Within HSE06-D3(BJ)//r2SCAN+rVV10, the reaction Ru(tmm)(CO)3 → Ru(tmm)(CO)2* + CO (Ru(tmm)(CO)3 = tricarbonyl(trimethylenemethane)ruthenium) at a full inhibitor layer of (dimethylamino)dimethyl(octyl)silane (bound by SiMe2(nOct)(NMe2) + H* → SiC10H23* + C2H7N; 2.8 per nm²) on non-crystalline SiO2 with 4.1 surface OH groups per square nanometer (1.45 nm² cell) (remark: not checked against measurements; from a constrained structure, not a true saddle; one patch of a glass that a learned potential made; the slab has a lower form) is found to have a saddle-point energy relative to the isolated reactants of 3.62 eV, an activation energy from the adsorbed state of 4.37 eV and a ΔETS, inhibited minus uninhibited surface, each at its best site of 2.68 eV.
The reaction [C6H6N]* + MoO2Cl2 → Cl* + [C6H6N]MoO2Cl at a full inhibitor layer of aniline (bound by aniline + NH2* → C6H6N* + NH3; 3.8 per nm²) on aminated monoclinic HfO2(001), with 3.8 bridging NH2 and 3.8 bridging OH per nm² (1.06 nm² cell, gas at 10 Pa) was studied in transition-state theory on optB88-vdW//r2SCAN+rVV10 (remark: not checked against measurements; an unconfirmed saddle; the slab has a lower form; with estimated vibrations), where its Ea(from adsorbed state, 400 °C) in the Arrhenius rate law equals 1.14 eV, its log10 k_fwd (k_fwd in s⁻¹, adsorbed reactant) at 400 °C equals 3.3, its log10(k_rev/s⁻¹) at 400 °C equals 6.9 and its log10 of the probability of reaction per gas-surface collision at 400 °C equals -9.4.
The reaction O-H* + ZnEt2 → O-ZnEt* + C2H6 (ZnEt2 = diethylzinc) at a full inhibitor layer of aniline (bound by aniline + OH* → C6H6N* + H2O; 4.5 per nm²), less one molecule per cell, on non-crystalline Al2O3 with 7.2 surface OH groups per square nanometer (1.11 nm² cell, gas at 10 Pa) was studied in transition-state theory on HSE06-D3(BJ)//r2SCAN+rVV10 (remark: not checked against measurements; crowded by its periodic images; one patch of a glass that a learned potential made; the slab has a lower form; with estimated vibrations), where its Ea(from adsorbed state, 250 °C) in the Arrhenius rate law equals 0.81 eV and its log10 k_fwd (k_fwd in s⁻¹, adsorbed reactant) at 250 °C equals 3.1.
The reaction TaCl5 → TaCl4* + Cl* at a full inhibitor layer of (dimethylamino)trimethylsilane (bound by SiMe3(NMe2) → SiC5H14N* + ½ H2; 1.9 per nm²), less one molecule per cell, on bare (0001) face of ruthenium (1.57 nm² cell) was studied in r2SCAN+rVV10 (remark: not checked against measurements), where its energy change of reaction from isolated reactants to adsorbed products equals -4.41 eV.
The reaction [C2H5S]* + Ru(tmm)(CO)3 → [C2H5S]Ru(tmm)(CO)2* + CO (Ru(tmm)(CO)3 = tricarbonyl(trimethylenemethane)ruthenium) at a full inhibitor layer of diethyl disulfide (bound by Et2S2 → 2 C2H5S*; 2.8 per nm²) on pristine TiN(100) (1.78 nm² cell, gas at 10 Pa) was studied in transition-state theory on r2SCAN+rVV10 (remark: not checked against measurements; a higher saddle may lie on the way; from a constrained structure, not a true saddle; other bonds change too; with estimated vibrations), where its log10(k_rev/s⁻¹) at 250 °C equals 5.8.
H2 adsorbed on a full inhibitor layer of butanoic acid (bound by nPrCOOH → C4H7O* + O* + ½ H2; 3.9 per nm²) on bare (110) face of molybdenum (1.54 nm² cell, gas at 10 Pa) was studied in transition-state theory on r2SCAN+rVV10 (remark: this method missed its lab check on layers' densities and losses), where its log10 of the equilibrium fractional coverage of the molecular (non-dissociated) precursor state at 250 °C, ignoring its reactions equals -10.6.
The reaction MoCl5 → MoCl4* + Cl* at a full inhibitor layer of phenol (bound by phenol → C6H5O* + ½ H2; 2.7 per nm²) on bare (110) face of tungsten (1.48 nm² cell, gas at 10 Pa) was studied in transition-state theory on optB88-vdW//r2SCAN+rVV10 (remark: not checked against measurements; a higher saddle may lie on the way; the inhibitors move aside, over an unknown barrier; with estimated vibrations), where its log10 k_fwd (k_fwd in s⁻¹, adsorbed reactant) at 400 °C equals 1.2.
Within transition-state theory on HSE06-D3(BJ)//r2SCAN+rVV10, H2 adsorbed on monoclinic ZrO2(-111) terminated by 4.5 bridging OH per nm² and carrying the product of the step O-H* + MoOCl4 → O-MoOCl3* + HCl (1.33 nm² cell) (remark: not checked against measurements) is found to have a log10(k_des/s⁻¹) for molecular desorption at 150 °C of 12.8.
The reaction RuH(PhEt)* + H2 → RuH2(PhEt·H)* on Si(100)-(2×1), with one H on each dimer atom, carrying the product of Ru(PhEt)(Et-chd) → Ru(PhEt)* + Et-chd (1.18 nm² cell, gas at 10 Pa) was studied in transition-state theory on optB88-vdW//r2SCAN+rVV10 (remark: not checked against measurements; a lower path may exist; the precursor's own reaction is doubtful; with estimated vibrations), where its log10 k_fwd (k_fwd in s⁻¹, adsorbed reactant) at 250 °C equals 0.4.
The reaction Ru(EtCp)2 → Ru(EtCp)* + EtCp* (with further changes of bonds, opening one of the surface's Si-Ge bonds; Ru(EtCp)2 = bis(ethylcyclopentadienyl)ruthenium) on Si0.5Ge0.5(100) terminated with OH on the Si atom and H on the Ge atom of every dimer, on alternate sides of the row (1.22 nm² cell) was studied in optB88-vdW//r2SCAN+rVV10 (remark: r2SCAN+rVV10 missed its lab check on barriers; a higher saddle may lie on the way; one random arrangement of the alloy), where its activation energy from the adsorbed state equals 3.11 eV and its saddle-point energy relative to the isolated reactants equals 1.97 eV.
Within transition-state theory on ωB97M-V//r2SCAN+rVV10, (tert-butyl)phosphine adsorbed on dimerized Ge(100)-(2×1) surface saturated with one H atom per dimer atom (1.28 nm² cell) (remark: not checked against measurements) is found to have a log10(k_des/s⁻¹) for molecular desorption at 150 °C of 12.2 and a log10(k_des/s⁻¹) for molecular desorption at 250 °C of 12.9.
Within r2SCAN+rVV10, the reaction Mo(C6H6)* + H2 → MoH(C6H6·H)* on AlN(0001), with NH2 on three in four of the top Al atoms and NH3 on the rest, carrying the product of Mo(C6H6)2 → Mo(C6H6)* + C6H6 (1.00 nm² cell) (remark: its electronic state is in doubt; the polar slab has an unscreened field; the precursor's own reaction is doubtful) is found to have a length of the new H-C bond in the product of 1.10 angstrom and a length of the new Mo-H bond in the product of 1.77 angstrom.
The reaction Ru(tmm)(CO)3 → C7H5O3Ru* + H* (by C-H scission; Ru(tmm)(CO)3 = tricarbonyl(trimethylenemethane)ruthenium) on bare (111) face of copper (0.88 nm² cell) was studied in r2SCAN+rVV10, where its dTS(C–H) of the bond cleaved in the reaction equals 1.76 angstrom and its lower bound on the imaginary frequency along the reaction coordinate at the transition state equals 1028 cm-1.
The reaction hexyne → C6H9* + H* (by C-H scission; hexyne = 3-hexyne) on amorphous RuO2 film on Ru(0001) bearing 3.8 OH/nm² (model of the native oxide on Ru) (1.57 nm² cell, gas at 10 Pa) was studied in transition-state theory on optB88-vdW//r2SCAN+rVV10 (remark: r2SCAN+rVV10 missed its lab check on sticking probabilities; its electronic state is in doubt; one patch of a glass that a learned potential made; the product can fall back, so it assumes a further step that takes 1 s; with estimated vibrations), where its log10 of the net turnover frequency in s⁻¹ at 150 °C, neglecting competing reactions equals -7.1, its log10 of the net turnover frequency in s⁻¹ at 250 °C, neglecting competing reactions equals -8.7, its log10 of the net turnover frequency in s⁻¹ at 350 °C, neglecting competing reactions equals -9.8 and its log10 of the net turnover frequency in s⁻¹ at 450 °C, neglecting competing reactions equals -10.6.
Within transition-state theory on optB88-vdW//r2SCAN+rVV10, the reaction Hf(NEtMe)4 → Hf(NEtMe)3* + NEtMe* (Hf(NEtMe)4 = tetrakis(ethylmethylamido)hafnium) on pristine TiC(100) (1.21 nm² cell, gas at 10 Pa) (remark: r2SCAN+rVV10 missed its lab check on sticking probabilities; a higher saddle may lie on the way; crowded by its periodic images; the product can fall back, so it assumes a further step that takes 1 s) is found to have a log10 of the net turnover frequency in s⁻¹ at 150 °C, neglecting competing reactions of 0.3, a log10 of the net turnover frequency in s⁻¹ at 250 °C, neglecting competing reactions of 0.7, a log10 of the net turnover frequency in s⁻¹ at 350 °C, neglecting competing reactions of -1.1 and a log10 of the net turnover frequency in s⁻¹ at 450 °C, neglecting competing reactions of -3.4.
The reaction Ru(chd)(CO)2* + H2 → Ru(chd)(CO)2(H2) (which leaves the surface) on Ru(chd)(CO)3-dosed a-Ta2O5, 4.7 OH/nm², i.e. Ru(chd)(CO)3 → Ru(chd)(CO)2* + CO (1.27 nm² cell, gas at 10 Pa) was studied in transition-state theory on HSE06-D3(BJ)//r2SCAN+rVV10 (remark: not checked against measurements; one patch of a glass that a learned potential made; the precursor's own reaction is doubtful; the saddle may be that of another motion; the slab has a lower form), where its Ea(from adsorbed state, 250 °C) in the Arrhenius rate law equals 0.58 eV, its log10 k_fwd (k_fwd in s⁻¹, adsorbed reactant) at 250 °C equals 6.6, its log10(k_rev/s⁻¹) at 250 °C equals 7.1 and its log10 of the probability of reaction per gas-surface collision at 250 °C equals -5.9.